| Compound | Space group | Method | r2SCAN-calculated anisotropy field B_a [T] | κ (magnetic hardness, r2SCAN) | Theoretical maximum energy product (r2SCAN) [kJ/m³] | Magnetization μ_0M (r2SCAN) [T] |
|---|---|---|---|---|---|---|
| CrWCl₆ | R3 | DFT (r2SCAN) | 18.6 | 5.16 | 24 | 0.35 |